First-principles data

| formula | case | functional | remark | local magnetic moment in the atomic spheres of the N at 4.35 fs [μ_B] | local magnetic moment in the atomic spheres of the N at 9.57 fs [μ_B] | local magnetic moment in the atomic spheres of the N at 17.35 fs [μ_B] | local magnetic moment in the atomic spheres of the N at 27.85 fs [μ_B] | local magnetic moment in the atomic spheres of the N at 41.35 fs [μ_B] | local magnetic moment in the atomic spheres of the N at 57.85 fs [μ_B] |
|---|---|---|---|---|---|---|---|---|---|
| rearranged amorphous Si3N4 with NH2 and NH groups | recoil ejection of N from the surface, kick along the outward normal to the N atom, which has 3 N-Si bonds to the surface and lies 2.80 Å below the highest atom, 1.16 nm² cell at 0 K, one trajectory after a recoil of 11.79 eV | r2SCAN molecular dynamics | a learned potential made the glass | 0.00 | 0.00 | 1.30 | 1.64 | 1.83 | 1.89 |